Simulation summary

## PdSe2 (Pa-3)
optB88-vdW results
density of states within about 0.4 eV of the Fermi level: 0.573 states/eV per atom

## ordered Ge2.5Si4.5C (#25), V_Si^0 defect (site 6 of 6), 32-site supercell
r2SCAN results
density of states within about 0.4 eV of the Fermi level: 0.165 states/eV per atom